Calculated properties

Calculations on Pd6PtAg2 in C2/m, no. 12 with r2SCAN yield a modulus of elasticity in shear of 47.2 GPa, an E of 129 GPa, a Poisson ratio (ν) of 0.37, a crystallographic density Dx of 12.5 g/cc, a bulk modulus (K) of 165 GPa and a universal anisotropy index A^U of 2.0.
Calculations on Fe2HfAl in Fm-3m, no. 225 with r2SCAN yield a modulus of elasticity in shear of 55.1 GPa, an E of 144 GPa, a Poisson ratio (ν) of 0.30, a crystallographic density Dx of 9.16 g/cc, a bulk modulus (K) of 122 GPa and a universal anisotropy index A^U of 0.15.
Calculations on AlSbSe4 in C2/m, no. 12 with r²SCAN+rVV10 yield a modulus of elasticity in shear of 16.3 GPa, an E of 41.9 GPa, a Poisson ratio (ν) of 0.29, a crystallographic density Dx of 5.25 g/cc, a bulk modulus (K) of 22.6 GPa and a universal anisotropy index A^U of 6.9.
Calculations on Sc2RuRh in Fm-3m, no. 225 with r2SCAN yield a modulus of elasticity in shear of 67.5 GPa, an E of 176 GPa, a Poisson ratio (ν) of 0.31, a crystallographic density Dx of 7.46 g/cc, a bulk modulus (K) of 153 GPa and a universal anisotropy index A^U of 0.29.
Calculations on NSe2 in P1 with r²SCAN+rVV10 yield a modulus of elasticity in shear of 3.1 GPa, an E of 7.9 GPa, a Poisson ratio (ν) of 0.28, a crystallographic density Dx of 3.40 g/cc, a bulk modulus (K) of 5.0 GPa and a universal anisotropy index A^U of 8.7.
With r2SCAN, we obtain for ZrW2 in Fd-3m a modulus of elasticity in shear of 93.0 GPa, an E of 245 GPa, a Poisson ratio (ν) of 0.32, a crystallographic density Dx of 13.7 g/cc, a bulk modulus (K) of 222 GPa and a universal anisotropy index A^U of 0.07. As measured, it has a density of 14.31 g/cm³ (Cu2Mg type).
With r²SCAN+rVV10, we obtain for AgInSeS in Cc, no. 9 a modulus of elasticity in shear of 13.0 GPa, an E of 36.1 GPa, a Poisson ratio (ν) of 0.38, a crystallographic density Dx of 5.38 g/cc, a bulk modulus (K) of 51.6 GPa and a universal anisotropy index A^U of 1.3.
Calculations on MgCuSi2As4 in I-4, no. 82 with r2SCAN yield a modulus of elasticity in shear of 22.2 GPa, an E of 60.3 GPa, a Poisson ratio (ν) of 0.36, a crystallographic density Dx of 4.21 g/cc, a bulk modulus (K) of 71.1 GPa and a universal anisotropy index A^U of 1.1.
Calculations on NbSeS in R3m with r²SCAN+rVV10 yield a modulus of elasticity in shear of 30.4 GPa, an E of 75.5 GPa, a Poisson ratio (ν) of 0.24, a crystallographic density Dx of 5.38 g/cc, a bulk modulus (K) of 37.3 GPa and a universal anisotropy index A^U of 4.2.
With r2SCAN, we obtain for LaFeSi in P4/nmm a modulus of elasticity in shear of 30.8 GPa, an E of 79.4 GPa, a Poisson ratio (ν) of 0.29, a crystallographic density Dx of 5.97 g/cc, a bulk modulus (K) of 61.6 GPa and a universal anisotropy index A^U of 1.3.
With r2SCAN, we obtain for Sc2Cu3 in Fdd2 a modulus of elasticity in shear of 22.6 GPa, an E of 63.0 GPa, a Poisson ratio (ν) of 0.40, a crystallographic density Dx of 5.77 g/cc, a bulk modulus (K) of 101 GPa and a universal anisotropy index A^U of 0.37.
Calculations on Ba3InSn8 in P3m1, no. 156 with r2SCAN yield a modulus of elasticity in shear of 16.7 GPa, an E of 40.5 GPa, a Poisson ratio (ν) of 0.21, a crystallographic density Dx of 6.41 g/cc, a bulk modulus (K) of 23.2 GPa and a universal anisotropy index A^U of 0.16.
With r²SCAN+rVV10, we obtain for benzene in Pbca, no. 61 a modulus of elasticity in shear of 4.6 GPa, an E of 12.0 GPa, a Poisson ratio (ν) of 0.29, a crystallographic density Dx of 1.17 g/cc, a bulk modulus (K) of 9.7 GPa and a universal anisotropy index A^U of 2.0.
With r²SCAN+rVV10, we obtain for CoFeSe4 in P2/m, no. 10 a modulus of elasticity in shear of 21.9 GPa, an E of 57.4 GPa, a Poisson ratio (ν) of 0.31, a crystallographic density Dx of 6.42 g/cc, a bulk modulus (K) of 44.0 GPa and a universal anisotropy index A^U of 2.5.
Calculations on MgAg9Zn2 in P4/mmm, no. 123 with r2SCAN yield a modulus of elasticity in shear of 28.8 GPa, an E of 78.6 GPa, a Poisson ratio (ν) of 0.37, a crystallographic density Dx of 9.26 g/cc, a bulk modulus (K) of 97.9 GPa and a universal anisotropy index A^U of 2.1.
With r2SCAN, we obtain for Hf3Ti3GeSi2 in P-62m, no. 189 a modulus of elasticity in shear of 95.1 GPa, an E of 235 GPa, a Poisson ratio (ν) of 0.24, a crystallographic density Dx of 8.62 g/cc, a bulk modulus (K) of 149 GPa and a universal anisotropy index A^U of 0.36.